rhombohedral ErOF: theory against experiment

Lattice constant a. In the lab it is 3.782 Å (rhombohedral, hexagonal axes). Calculations give 3.761 Å with GGA-PBEsol and 3.817 Å with rVV10.

Lattice constant c. Experiment gives 18.81 Å (rhombohedral, hexagonal axes). Calculations give 18.98 Å with rVV10 and 18.77 Å with GGA-PBEsol.